{"compound": "cyclo[CCHCHCHCH] adsorbed on Si-terminated CoSi2(111) precovered with 2.0 Co(Cp) per nm²", "system": "in-plane cell area 1.49 nm²", "method": "r²SCAN+rVV10//rev-vdW-DF2", "remark": "the same calculation in rev-vdW-DF2 missed its lab check on clean surfaces", "formation energy (reference species: CH4(g), H2(g)) [eV]": 6.51}
{"compound": "interstitial O in amorphous In-Ga-Zn-O with an In:Ga:Zn atomic ratio of 1:3:6", "system": "charge -2, as an oxide ion, with O bonded to Ga at 1.85 Å, Ga at 1.88 Å, Zn at 1.96 Å", "method": "r²SCAN", "remark": "a learned potential made the glass", "highest harmonic vibrational frequency of the defect atoms (host fixed) [cm-1]": 686, "QTAIM charge of that O atom [e]": -1.32}
{"compound": "hydroxylated anatase TiO2(001), with 4.7 terminal OH per nm², after replacing 0.8 OH per nm² by Br", "system": "1.28 nm² cell", "method": "r²SCAN+rVV10", "remark": "a rebuilt layer, which a real surface needn't reach", "vacuum potential energy step change from the unmodified surface, relative to the deep-slab potential [eV]": 0.32}
{"compound": "OH-terminated β-Ga2O3(010) (5.8 terminal and 5.8 bridging groups per nm²) with 1.5 HCl adsorbed per nm²", "system": "removal of one surface atom as H2O(g), surface area of 1.37 nm² per cell", "method": "RPBE//r²SCAN+rVV10", "remark": "not checked against measurements; an upper bound", "energy required for removal at the least strongly held site found, any ligands being taken from the surface [eV]": 0.29}
{"compound": "tantalum", "space_group": "#229", "system": "under uniaxial tension along [221], all other stress components relaxed", "method": "r²SCAN", "remark": "past the first instability in r2SCAN", "lateral strain ε_lat parallel to [1-10] at 22.5% axial extension [%]": -3.6, "lateral strain ε_lat parallel to [1-10] at 25% axial extension [%]": -3.5, "lateral strain ε_lat parallel to [1-10] at 27.5% axial extension [%]": -3.5, "lateral strain ε_lat parallel to [1-10] at 30% axial extension [%]": -3.2, "lateral strain ε_lat parallel to [1-10] at 32.5% axial extension [%]": -2.7, "lateral strain ε_lat parallel to [1-10] at 35% axial extension [%]": -2.2}
{"compound": "short-circuited Al(111)/wurtzite Ga0.67Sc0.33N(0001)/Al(111) capacitor", "system": "8 cation planes thick, ordered alloy with zigzag chains of the rarer cation, fcc Al strained to fit the film, single domain", "method": "r²SCAN+rVV10", "remark": "this method missed its lab check; an electrode reconstructed; an interface reacted; includes any change in the interface's bonding", "ferroelectric modulation of the electron barrier height (polarisation away from minus towards the electrode) [eV]": -0.28, "ferroelectric modulation of the electron barrier height after scaling to a thick film (polarisation away from minus towards the electrode) [eV]": -0.27, "effective screening length λ_eff [angstrom]": -0.010}
{"compound": "SiGe (F-43m) with P on 1.56% of the Ge sites (3.7×10²⁰ cm⁻³)", "system": "ordered alloy, periodic array of neutral dopants, at the undoped r2SCAN lattice, no spin-orbit coupling", "method": "HSE06 on r²SCAN geometries", "remark": "not checked against measurements", "electron Fermi energy (E_F − E_c) from the unperturbed host band structure at the same carrier concentration [eV]": 0.155, "rigid-band DOS at E_F of the host at the same n-type carrier concentration [per eV per cm³]": 3.6e+21}
{"compound": "gas-phase dissociation PHMe → PMe + H", "method": "CCSD(T)//ωB97X-D3(BJ)", "remark": "not checked against measurements", "bond dissociation energy at 0 K [eV]": 3.17}